natively oxidised tungsten (modelled by amorphous WO3 with 4.1 OH per square nanometre) against amorphous SiO2 with 4.1 OH per square nanometre, initial uptake of (1-ethyl-1,4-cyclohexadiene)(ethylbenzene)ruthenium with no inhibitor, precursor at 10 Pa by transition-state theory on rev-vdW-DF2//r2SCAN+rVV10 (no better than guessing on published processes) (remark: this method missed its lab check on sticking probabilities; first steps on ideal surfaces, not a film's selectivity; one patch of a glass that a learned potential made; the limits are for a further step that takes 1 s or no time; the reference surface relaxed to a lower form; the slab has a lower form; this approach missed its lab check on selectivity; uptake on SiO2 is rough; uptake on oxidised W is rough) -> lower limit of log10 of the uptake rate on oxidised W over that on SiO2 at 150 °C -7.0, lower limit of log10 of the uptake rate on oxidised W over that on SiO2 at 250 °C -5.7, lower limit of log10 of the uptake rate on oxidised W over that on SiO2 at 350 °C -4.7, upper limit of log10 of the uptake rate on oxidized W over that on SiO2 at 150 °C 3.6, upper limit of log10 of the uptake rate on oxidized W over that on SiO2 at 250 °C 5.8, upper limit of log10 of the uptake rate on oxidized W over that on SiO2 at 350 °C 5.5